{"formula": "Ga2Sc3Zn9", "sg": "Immm", "xc": "r2SCAN", "worst-axis resistivity scaling figure of merit ρ0 × λ [×10⁻¹⁶ Ω m²]": 19.7}
{"formula": "Cm2Sn2O7", "sg": "Fd-3m", "case": "119Sn Mössbauer spectrum", "xc": "r2SCAN", "isomer shift (IS) at the Sn site relative to CaSnO3 or SnO2 [mm/s]": 0.13, "Mössbauer quadrupole splitting of tin [mm/s]": -0.58, "Vzz(Sn) [×10²¹ V/m²]": 7.00, "asymmetry parameter of the electric field gradient at Sn": 0.00}
{"formula": "BrCl6HOs", "sg": "P1", "xc": "r2SCAN+rVV10", "net magnetization [μB per atom]": 0.00}
{"formula": "RbYbInTe3", "sg": "Cmcm", "xc": "r2SCAN+rVV10", "unsigned quadrupole coupling constant (QCC) of In [MHz]": 149, "highest In NQR frequency [MHz]": 23.4}
{"formula": "BiFeSe", "sg": "Pbca", "xc": "r2SCAN", "calculated electronic band gap Eg with SOC included [eV]": 0.00}
{"formula": "N2OZr2", "sg": "I4/mmm", "xc": "HSE06", "calculated bandgap energy [eV]": 2.69}
{"formula": "Br4K2V", "sg": "Cmmm", "xc": "r2SCAN+U+rVV10", "electron effective mass [m₀]": 2.00}
{"formula": "CSbTi2", "sg": "R-3m", "xc": "r2SCAN", "mean Bader effective charge QB of Ti [e]": 1.50, "mean Bader effective charge QB of C [e]": -2.14, "mean Bader effective charge QB of Sb [e]": -0.86}
{"formula": "Ru4ZnZr5", "sg": "P4/mmm", "xc": "r2SCAN", "intensity reflection coefficient at 450 nm [%]": 48, "intensity reflection coefficient at 550 nm [%]": 52, "intensity reflection coefficient at 633 nm [%]": 56, "intensity reflection coefficient at 650 nm [%]": 56}
{"formula": "Sc6In2B", "sg": "Fm-3m", "xc": "r2SCAN", "mean Bader effective charge QB of Sc [e]": 1.31, "mean Bader effective charge QB of In [e]": -2.36, "mean Bader effective charge QB of B [e]": -2.54}
{"formula": "C7H4FeN2O6", "sg": "Pna21", "xc": "r2SCAN+rVV10", "average volume per atom [Å^3/atom]": 10.9}
{"formula": "LuCdSn", "sg": "I4/mmm", "xc": "r2SCAN", "reflectance dip wavelength [nm]": 670, "reflectance at the local minimum of the reflection spectrum [%]": 47}